First-principles data

r²SCAN+rVV10 predicts that a (110)-oriented ZrGe2O6 surface (space group Pbcn) has a surface energy of 1.67 J/m². DFT (r2SCAN) gives a (02-21)-oriented Ni15NbSi24 surface (space group P3m1) (spin-unpolarized) a surface energy of 1.58 J/m². r²SCAN+rVV10 gives the (1-10) surface of RhCd12As23 (space group P1) (remark: may be polar) a surface energy of 0.70 J/m². r²SCAN+rVV10 gives the (116) surface of Cu2SeBr (space group I-42d) a surface energy of 0.47 J/m². DFT (r2SCAN) gives the (101) surface of MgZr2Be2 (space group P4/mbm) a surface energy of 1.98 J/m². DFT (r2SCAN) gives a (10-12)-oriented PdMgSi surface (space group P6_3/mmc) a surface energy of 0.72 J/m². DFT (r2SCAN) gives a (10-10)-oriented Al3CoHf2 surface (space group P6_3/mmc) a surface energy of 1.96 J/m². r²SCAN+rVV10 gives a (001)-oriented TaBa2S4 surface (space group I4/mmm) a surface energy of 0.49 J/m². DFT (r2SCAN) gives a (10-14)-oriented AlFe6Ge surface (space group R-3m) a surface energy of 2.04 J/m². DFT (r2SCAN) predicts that a (001)-oriented TaTiN2 surface (space group P4/mmm) has a surface energy of 1.48 J/m². r²SCAN+rVV10 gives the (10-11) surface of LuBeGe (space group P-6m2) a surface energy of 1.71 J/m². DFT-PBEsol gives a (102)-oriented ordered TiGe1.5Si0.5 surface (space group Pmma) a surface energy of 1.43 J/m². DFT (r2SCAN) predicts that a (10-1)-oriented IrZnCa2O6 surface (space group P2_1/c) has a surface energy of 1.16 J/m². r²SCAN+rVV10 predicts that the (101) surface of NaSbBr4 (space group P2/c) has a surface energy of 0.24 J/m². DFT (r2SCAN) predicts that a (301)-oriented VTiC surface (space group I-42d) has a surface energy of 2.99 J/m². DFT-PBEsol predicts that a (011)-oriented surface of lautite (CuAsS) has a surface energy of 0.48 J/m².